{"formula": "orthorhombic titanium gallium oxide Ti₃GaO", "sg": "Cmcm, No. 63", "case": "Mo_Ti (site 2 of 2), 1 of 18 replaced", "xc": "r²SCAN", "unit cell dimension a [angstrom]": 3.093, "b-axis lattice constant [angstrom]": 10.56, "unit-cell edge length c [angstrom]": 8.202, "average of the 2 shortest interatomic distances from the doping site [angstrom]": 2.255, "relative change in volume per atom [%]": -0.299}
{"formula": "orthorhombic Cr₂Te₂BrI", "sg": "Pmm2, No. 25", "xc": "DFT-LDA", "D(E) averaged from about 0.2 eV below to about 0.2 eV above EF [states/eV per atom]": 0.305, "spin polarization near the Fermi level [%]": 75.32, "maximum local spin moment [Bohr magnetons]": 3.105}
{"formula": "orthorhombic barium manganese telluride Ba₂MnTe₃", "sg": "Pnma, No. 62", "case": "Sb_Te (site 3 of 3), 1 of 24 replaced", "xc": "r2SCAN+rVV10", "remark": "not the ground state", "net magnetic moment of the simulation cell (spin only) [Bohr magnetons]": 39, "maximum local spin moment [Bohr magnetons]": 4.476}
{"formula": "trigonal Zn₃HgSTe₃", "sg": "P3m1, No. 156", "case": "V_Zn[0] (next to 3 S and 1 Te), 32-atom host supercell, chemical potentials taken from the elemental phases", "xc": "HSE", "remark": "doubtful: it includes the strain energy of another functional's geometry", "defect formation energy [eV]": 2.84}
{"formula": "ZrNbCGe", "sg": "P-3m1", "xc": "r²SCAN", "E_form [eV/atom]": -0.77}
{"formula": "CmAs", "case": "(001) film, approx. 12 Å thick, with Sn on the outermost Cm sites", "xc": "r²SCAN", "workfunction [eV]": 5.13}
{"formula": "monoclinic lanthanum ruthenium silicide LaRuSi₂", "sg": "P2₁/m, No. 11", "xc": "r²SCAN", "mean atomic volume [Å3/atom]": 19.1}
{"formula": "MnFeGa", "sg": "I4mm", "case": "(110) surface, 7.3 Å film", "xc": "GGA-PBEsol", "remark": "doubtful", "D(E) averaged from about 0.2 eV below to about 0.2 eV above EF [states/eV per atom]": 1.008, "spin polarization near the Fermi level [%]": -1.30}
{"formula": "GeSiO4", "sg": "P21/c", "xc": "rigid-ion Morse (force field)", "mean atomic volume [Å3/atom]": 8.9}
{"formula": "rhombohedral YLaSeS", "sg": "R3m, No. 160", "case": "(112̄0)-oriented surface, slab thickness = 16.1 Å", "xc": "GGA-PBEsol", "D(E) averaged from about 0.2 eV below to about 0.2 eV above EF [states/eV per atom]": 0.591}
{"formula": "BeZn2Te3", "sg": "Imm2", "case": "(100) surface, 6.3 Å film", "xc": "PBEsol+D3", "ionization energy [eV]": 5.34}
{"formula": "Fe4CoGa2", "sg": "R-3m", "case": "Zn substituting for Fe (next to 3 Co, 7 Fe and 4 Ga), 1 in 16", "xc": "PBEsol+DMFT", "largest screened d-shell local moment in the paramagnetic phase [Bohr magnetons]": 2.131, "largest instantaneous d-shell magnetic moment [Bohr magnetons]": 2.496}
{"formula": "CaAuIn", "sg": "Pnma", "case": "(100) surface, 7.3 Å film", "xc": "HSE", "calculated E_gap [eV]": 0.00}
{"formula": "Pt6Zn8Al", "sg": "R-3", "case": "neutral H interstitial, 30-atom cell, from the pure elements", "xc": "DFT-LDA", "remark": "doubtful: it includes the strain energy of another functional's geometry", "defect formation energy [eV]": -0.32}
{"formula": "hexagonal intermetallic Ni₃In₂Bi", "sg": "P6̄m2, No. 187", "case": "Ni_Bi[0], 36-atom supercell", "xc": "GGA-PBEsol", "D(E) averaged from about 0.4 eV below to about 0.4 eV above EF [states/eV per atom]": 0.592}
{"formula": "orthorhombic intermetallic MnCo₃Ga₂", "sg": "Cmmm, No. 65", "case": "(010)-oriented surface, slab thickness = 5.9 Å", "xc": "GGA-PBEsol", "net magnetization [μ_B/atom]": 0.80}